formula & space group & system & functional & lowest optical phonon at the zone centre (negative if imaginary) [cm⁻¹] \\
\hline
trigonal BaTiTa₂O₈ & P-3m1 & constrained to the BaTiV₂O₈ lattice & HSE06 & -130.2 \\
monoclinic Sn₂Pt₂S₇Te & Cm & strained +5.4% in shear between [001] and [010] & PBEsol & 65.49 \\
cubic FeRhCoSi & F-43m & uniaxially strained by +1% along [001] & MACE-MPA-0 (machine-learned potential) & 177.9 \\
AlB2-type ZrB₂ & - & strained +1.5% in shear between [0001] and [1-100] & HISS & 472.2 \\
orthorhombic ordered Zn₀.₇₅Cd₀.₂₅S & Amm2 & - & HISS+SOC & 31.68 \\
Ru2RhAl3 & Cmmm & - & optB88-vdW & 122.9 \\
hexagonal NaCuSe & P-6m2 & - & vdW-DF & 77.76 \\
monoclinic CdHgSTe & Cm & strained +2.4% in shear between [010] and [001] & PET-OMAD-S (machine-learned potential) & 19.84 \\